Simulation summary

compound & symmetry & functional & shear modulus (VRH average) [GPa] & isotropic Young's modulus in the Voigt–Reuss–Hill (VRH) scheme [GPa] \\
\hline
orthorhombic CoMnVS4 & #74 & MACE-MPA-0 (machine-learned potential) & 18.46 & 50.99 \\